* LaBiAl$_2$O$_6$ (lanthanum bismuth aluminum oxide) (space group Imm2): r2SCAN computed electronic band gap 3.91 eV
* InAlN2 (space group Pna21): G0W0 with spin-orbit coupling computed electronic band gap 3.11 eV; vs measured: Al0.5In0.5N (alloy, wurtzite, P63mc): optical gap 2.56 eV (film, sputtered on sapphire, degenerate n-type 10^20-10^21 cm-3, Burstein-Moss shifted)
* CdAsP (space group C2): G0W0 with spin-orbit coupling computed electronic band gap 1.25 eV
* KNd$_2$NbO$_6$ (potassium neodymium niobium oxide) (space group C2/m): HSE06 (remark: 4f levels left out) computed electronic band gap 5.14 eV
* BaGa$_4$O$_7$ (barium gallium oxide) (space group Pnma): HSE06 computed electronic band gap 4.58 eV
* YBiO$_4$ (yttrium bismuth oxide) (space group P2/c): HSE06 computed electronic band gap 2.16 eV
* Ho-Ni-Ga compound Ho$_4$NiGa$_{12}$ (space group Im$\bar{3}$m): r2SCAN (remark: 4f levels left out) computed electronic band gap 0.00 eV
* Cs$_2$Zn$_3$SnP$_4$ (cesium zinc tin phosphide) (space group C222): HSE06 computed electronic band gap 0.86 eV